Computed values

Compound  Space group  Case  Method  Remark  Result
Pb3Fe2Te2O12  Cc  -  r2SCAN+U  -  shear modulus 50 GPa; Young's modulus 123 GPa
rhombohedral MoTiC2  R-3m  dilute B solute  DFT-r2SCAN  -  heat of solution of B on C's site -0.24 eV; heat of solution of B on C's site at saturation 0.74 eV; change of volume by one atom of B on C's site 1.8 Å³
orthorhombic NbLi2O3  Immm  -  DFT-r2SCAN  -  shear modulus 101 GPa; Young's modulus 247 GPa
NiAs-type BaO  P63/mmc  -  r2SCAN+rVV10  -  magnetic moment 0.0 μB per atom
tetragonal Sc5CuSe4  I4/m  -  r2SCAN+rVV10  -  bulk modulus 85 GPa
monoclinic Bi3SbS6  P2_1/m  -  DFT-HSE06  -  theoretical least direct gap 1.65 eV; theoretical band gap with spin-orbit coupling 1.24 eV; density 5.77 g/cm³; energy above competing phases 25 meV/atom
(011) monoclinic Ti4GeSi3 surface  P2_1/m  -  DFT-r2SCAN  -  work function 4.1 eV
tetragonal Zn5Cu2Pd  I4/mmm  -  DFT-r2SCAN  -  formation energy -0.2 eV per atom
monoclinic Co2UEr2  C2/m  -  DFT-r2SCAN  -  density 11.69 g/cm³; energy above competing phases -8 meV/atom; states at Fermi level 0.74 per eV per atom
tetragonal InKTe2  I4/mcm  -  the study of doping limits (r2SCAN+rVV10, against HSE06's band edges)  -  n-type doping limit below the conduction-band bottom -0.40 eV
hexagonal AlNi2Na  P6_3/mmc  -  DFT-r2SCAN  -  formation energy 0.0 eV per atom
monoclinic TbSO3F  P2_1/m  -  DFT-r2SCAN  4f moments left out  magnetic moment 0.0 μB per atom